Al9Pt2Sr (No. 141) / r²SCAN / Sr 4d projected DOS at the Fermi level (states/eV per Sr atom): 0.31 / Pt 5d projected DOS at the Fermi level (states/eV per Pt atom): 0.15 / Al 3p projected DOS at the Fermi level (states/eV per Al atom): 0.22
MoO6ScSr2 (No. 14) / r²SCAN+U / mean Bader charge on strontium atoms: 1.63 e / mean Bader charge on scandium atoms: 2.08 e / mean Bader charge on molybdenum atoms: 2.66 e / mean Bader charge on oxygen atoms: -1.33 e
BrClS2Sc2 (No. 25) / r²SCAN+rVV10 / hole DOS mass mdh: 1.3 mₑ / Nv at 300 K: 3.7e+19 cm^-3 / energy spacing of the two uppermost valence bands: 0.07 eV
MgZn2-type Os2Tm / r²SCAN / bulk modulus B0: 235 GPa
InK2NpO6 (No. 225) / r²SCAN / ΔHf: -2.33 eV atom⁻¹
FeGaIrMn (No. 216) / r²SCAN / bulk modulus B0: 166 GPa
MnMo2S2Se4 (No. 9) / r²SCAN+rVV10 / mean Bader charge on manganese atoms: 1.22 e / mean Bader charge on molybdenum atoms: 1.06 e / mean Bader charge on selenium atoms: -0.52 e / mean Bader charge on sulfur atoms: -0.62 e
CeSeF (P4/nmm) / r²SCAN / ΔHf: -3.23 eV atom⁻¹
Cl3KMg (No. 127) / r²SCAN / hydrostatic pressure coefficient of the energy gap: 174 meV/GPa / calculated change in band gap per unit volumetric strain: -6.10 eV / calculated volume deformation potential of the minimum direct band gap: -5.44 eV / incompressibility K: 35.1 GPa
Ni3RuSi4 (No. 6) / r²SCAN / interband contribution to ε2 at 0.5 eV: 16 / interband contribution to ε2 at 0.75 eV: 16 / interband contribution to ε2 at 1 eV: 22 / interband contribution to ε2 at 1.25 eV: 21 / interband contribution to ε2 at 1.5 eV: 16 / interband contribution to ε2 at 2 eV: 18
AlGa2 (No. 12) / r²SCAN / stiffness coefficient c44: 37.4 GPa / stiffness coefficient c55: 35.0 GPa / stiffness coefficient c66: 22.7 GPa / stiffness coefficient c15: -0.8 GPa / stiffness coefficient c25: 0.7 GPa / stiffness coefficient c35: 0.5 GPa
ZnZr4 (No. 87) / r²SCAN / L*: 83 / a* (CIELAB colour): -2 / yellowness (b*): 3 / C*ab: 4
quadruple perovskite PrCu3Mn4O12 (Im-3) / r²SCAN+U / L*: 54 / a* (CIELAB colour): 1 / yellowness (b*): -9 / C*ab: 10
PdTiO4 (I41md) / r²SCAN / average volume per atom: 10.6 Å^3/atom
GaMoO6V (No. 102) / r²SCAN+U / Bader volume averaged over Ga sites: 7.0 Å^3 / Bader volume averaged over V sites: 6.9 Å^3 / Bader volume averaged over Mo sites: 9.3 Å^3 / Bader volume averaged over O sites: 11.6 Å^3
BiF2O4Rb5 (No. 38) / r²SCAN+rVV10 / principal component of the electric field gradient at the bismuth site: -3.37 ×10²¹ V/m² / Bi quadrupolar asymmetry parameter ηQ: 0.40 / Bi quadrupolar coupling constant CQ (absolute value): 34.4 MHz / highest NQR transition frequency for Bi: 5.65 MHz / principal component of the electric field gradient at the fluorine site: 1.04 ×10²¹ V/m² / F quadrupolar asymmetry parameter ηQ: 0.90